First-principles data

HSE06 predicts that a Mo-on-vanadium substitution (site 2 of 4) in V4Ta3HfC8 [Pm] (1 in 8) (remark: doubtful: it includes the strain energy of another functional's geometry) has an energy of substitution of 1.2 eV. r2SCAN predicts that Sn8Ni3Mn [P422] has a formation energy from the elements of 0.0 eV per atom. LDA predicts that CoScBN (100) [P4/nmm] (6.6 Å film) (remark: doubtful: it includes the strain energy of another functional's geometry) has an E_surf of 2.8 J m-2. r2SCAN+D3(BJ)-ATM predicts that a neutral vacancy on the N sublattice in La2NTe [Cccm] (32-atom cell, from the pure elements) (remark: doubtful: it includes the strain energy of another functional's geometry) has an E_form of 3.7 eV.